Within ωB97X-D3(BJ), a reaction intermediate of Al(C2H5)F2 + Zn(C2H5)2 → Al(C2H5)2F + Zn(C2H5)F (ligand exchange, gas phase) (total spin 0, having both the existing and the new bonds) is found to have a Zn-F distance (bond that the reaction forms) of 2.13 Å and a Zn-F Mayer bond order (bond that the reaction forms) of 0.23.
the gas-phase ligand-exchange TS for In(C2H5)2F + Zn(C2H5)2 → In(C2H5)3 + Zn(C2H5)F (reaction path with spin multiplicity 1) was studied in ωB97X-D3(BJ), where its Zn-F distance (forming bond) equals 1.86 Å and its Zn-F Mayer bond order (forming bond) equals 0.60.